DFT results

With DD-RSH-CAM, we obtain for the W_Nb defect in sulvanite Cu3NbTe4 (P-43m, cubic) (remark: further charges may be stable) a donor level (+1/0) above Ev of 0.96 eV, a donor ionization energy (+1/0) of 0.67 eV, an acceptor ionization energy (0/−1) of 1.41 eV and an acceptor level (0/−1) below Ec of 0.22 eV.
Calculations on the N_S defect in Cd3BeS4 (P-43m, cubic) with r2SCAN with HSE06 band edges (remark: further charges may be stable) yield a triple donor level (+3/+2) above Ev of 0.38 eV, a triple donor level (+3/+2) below Ec of 2.37 eV, a transition level (+2/0) above Ev of 0.56 eV, a transition level (+2/0) below Ec of 2.20 eV, an acceptor ionization energy (0/−1) of 0.76 eV and an acceptor level (0/−1) below Ec of 1.99 eV.
Calculations on the F_S defect in CaZnOS (P6_3mc, hexagonal) with r2SCAN with HSE06 band edges (remark: further charges may be stable) yield a transition level (+1/−1) above Ev of 2.50 eV and a transition level (+1/−1) below Ec of 1.55 eV.
Calculations on O vacancy in BeSeO3·H2O (P212121) (site 4a at 0.23 0.42 0.14) with HSE (remark: further charges may be stable) yield a transition level (+2/0) above Ev of 2.64 eV and a transition level (+2/0) below Ec of 3.93 eV.
With DD-RSH-CAM, we obtain for the S_N defect in Hf3O3N2 (Cm, monoclinic) (Wyckoff site 2a, x = 0.82, y = 0, z = 0.06) (remark: further charges may be stable) a transition level (+1/−1) above Ev of 4.52 eV, a transition level (+1/−1) below Ec of 0.84 eV, a double acceptor level (−1/−2) above Ev of 4.75 eV, a double acceptor level (−1/−2) below Ec of 0.61 eV, a triple acceptor level (−2/−3) above Ev of 5.13 eV and a triple acceptor level (−2/−3) below Ec of 0.23 eV.
Calculations on the C_O defect in bixbyite Dy2O3 with r2SCAN with HSE06 band edges (remark: 4f levels left out) yield a double acceptor level (−1/−2) above Ev of 4.14 eV and a double acceptor level (−1/−2) below Ec of 1.34 eV.
With HSE, we obtain for P on Si's site in Ti2Pt2SnSi (Pm) (site 1b at 0.12 0.5 0.88) (remark: further charges may be stable) a donor level (+1/0) above Ev of 1.15 eV and a donor ionization energy (+1/0) of 0.29 eV.
With HSE, we obtain for the Ga_Se defect in chalcopyrite CuGaSe2 (remark: further charges may be stable) an acceptor ionization energy (0/−1) of 1.14 eV and an acceptor level (0/−1) below Ec of 0.28 eV.
With r2SCAN+rVV10 with HSE06 band edges, we obtain for the Cd_Te defect in CdTe (P6_422, hexagonal) (remark: further charges may be stable; From another starting structure this defect rearranged the whole cell, so a lower form exists, its energies are upper limits, and its levels may be wrong) a transition level (+2/0) above Ev of 0.67 eV and a transition level (+2/0) below Ec of 0.25 eV.
With r2SCAN with HSE06 band edges, we obtain for the Al_Mg defect in Cu2MgSiS4 (Pmn2_1, orthorhombic) a transition level (−1/−3) above Ev of 3.02 eV and a transition level (−1/−3) below Ec of 0.05 eV.
Calculations on the Zr_Y defect in Y2(CN2)3 (C2/m, monoclinic) with HSE (remark: further charges may be stable) yield a donor level (+1/0) above Ev of 2.90 eV and a donor ionization energy (+1/0) of 0.66 eV.
With HSE, we obtain for the V_Si defect in wurtzite-derived ZnSiN2 (remark: further charges may be stable) a transition level (+4/+3) above Ev of 0.65 eV, a transition level (+4/+3) below Ec of 4.18 eV, a triple donor level (+3/+2) above Ev of 1.12 eV, a triple donor level (+3/+2) below Ec of 3.71 eV, a double donor level (+2/+1) above Ev of 1.70 eV and a double donor level (+2/+1) below Ec of 3.13 eV.